Task: estimate the rev-vdW-DF2 result for the reaction Ir(CH2CHCH2)3* → Ir(CH2CHCH2)2* + CH2CHCH2* on Ir(211) precovered with 7.7 NH per nm² (1.82 nm² cell).
Answer: Ir-C distance in the transition state (breaking bond) 2.58 Å, magnitude of the transition state's imaginary frequency (rigid slab) 143 cm-1, net Bader charge on the adsorbate in the transition state -0.40 e and zero-point correction to the forward barrier -0.03 eV